DFT results

| Formula | Space group | Case | Theory | Remark | Harmonic average of the effective mass of holes over crystal directions [m0] |
|---|---|---|---|---|---|
| ordered IrSnSe$_{0.5}$S$_{0.5}$ | Pc, No. 7 | under biaxial strain of +2.4% in the (010) plane | DFT-PBEsol | doubtful | 0.283 |